* a-HfO2 slab with 6.7 surface OH per nm², tetrakis(dimethylamido)hafnium adsorbed on a full inhibitor layer of dichlorodimethylsilane (bound by SiMe2Cl2 + H* → SiC2H6Cl* + HCl; 3.3 per nm²), 1.19 nm² cell, gas at 10 Pa: transition-state theory on r²SCAN+rVV10 (remark: not checked against measurements; one patch of a glass that a learned potential made; with estimated vibrations) lg θeq for molecular adsorption at 250 °C, with no reactions considered -8.9